{"compound": "layer of P adatoms on the Al-terminated (100) surface of NiAl", "system": "surface cell area 1.0 nm²", "method": "optB88-vdW//rev-vdW-DF2", "remark": "not checked against measurements; at best metastable in rev-vdW-DF2", "mean formation energy per adsorbate at 16.1 per nm², against PH3(g) and H2(g) [eV]": -0.47}
{"compound": "Rh(100) bearing a Cp adlayer", "system": "surface cell area 1.16 nm²", "method": "RPBE//rev-vdW-DF2", "remark": "not checked against measurements; a forced packing, past saturation", "mean formation energy per adsorbate at 4.3 per nm², against CH4(g) and H2(g) [eV]": 6.55}
{"compound": "Al(CH3) overlayer on the Al/Cu-terminated θ-CuAl2(101) surface", "system": "surface cell area 1.41 nm²", "method": "rev-vdW-DF2", "remark": "not checked against measurements", "average formation energy per adsorbate with respect to solid Al, CH4 gas and H2 gas, 10.7 adsorbates/nm² [eV]": 0.46}
{"compound": "CN-covered Al/Cu-terminated η2-CuAl(001) surface (axes b < c < a)", "system": "surface cell area 1.23 nm²", "method": "optB88-vdW//rev-vdW-DF2", "remark": "not checked against measurements; the surface itself rearranges", "adlayer energy of formation normalized per adsorbate, 5.7 adsorbates per nm², reference gases CH4, NH3 and H2 [eV]": 2.01}